Ru$_4$Ge$_3$C (R3, rhombohedral), +1% uniaxial deformation along [0001] by PBE (remark: without LO-TO splitting) => highest zone-center phonon frequency 580 cm⁻¹
HfTi2Si2 (I4/mmm), +2.4% biaxial strain in the (110) plane by PBE => volume 17.0 Å³ per atom
SnSi$_4$CGe$_4$ (R3m, rhombohedral) by PBEsol => lattice constant a 3.834 Å, lattice constant c 47.78 Å, density 4.371 g/cm³, mean distance to the nearest neighbour 2.319 Å
Hf$_2$TiMoSi$_4$ (Pmmm, orthorhombic), at p = 12 GPa by LDA => density of states within about 0.2 eV of the Fermi level 0.606 states/eV per atom